Simulation summary

stannite Cu2ZnSnSe4, under biaxial strain of +0.8% in the (001) plane; PBEsol; lattice strain Δd/d0 of the (001) planes: -1.039 %
Ba4HfZrTi2O12 in I4/mmm, +0.5% biaxial strain in the (001) plane; PBEsol; lattice strain Δd/d0 of the (001) planes: -0.296 %
ordered Sn0.2Si0.3Ge0.5 in #119, under biaxial strain of -1.2% in the (001) plane; PBEsol; lattice strain Δd/d0 of the (001) planes: 0.967 %
ordered Zr0.5Ti0.5O2 in #119, under biaxial strain of +2% in the (001) plane; LDA; lattice strain Δd/d0 of the (001) planes: -2.565 %
MnFeCo3Ni3 in P-4m2, -1% biaxial strain in the (001) plane; PBE; lattice strain Δd/d0 of the (001) planes: 1.282 %
ordered Si2.5Ge1.5C in #119, under biaxial strain of +2% in the (001) plane; PBE; lattice strain Δd/d0 of the (001) planes: -1.410 %